compound, symmetry, system, theory, remark, e²qQ/h of ²⁷Al [MHz], Voronoi atomic spin population ρ [electrons]
wurtzite aluminum nitride, -, "Ta-for-Al substitution (TaAl), charge -1, spin 3/2, about Cs symmetry, nucleus: Al with 4 N at 1.82 to 1.90 Å, 3.21 Å from the atom with the most spin, mean of 2 alike", DD-PBE0 on HSE06 geometries, sensitive to the k-mesh, -3.71, 0.023
α-alumina, R-3c, "Hf–H defect pair (Hf_Al–H_i), charge -1, spin 1/2, about C1 symmetry, nucleus: Al with 6 O at 1.83 to 2.00 Å, 2.89 Å from the atom with the most spin", r2SCAN on HSE06 geometries, -, -4.59, 0.006
wurtzite gallium nitride, -, "Al–Be defect pair (AlGa–BeGa), charge 0, spin 1/2, about Cs symmetry, nucleus: Al with 4 N at 1.88 to 1.90 Å, part of the defect, 1.89 Å from the atom with the most spin", DD-PBE0 on HSE06 geometries, -, 4.43, -0.001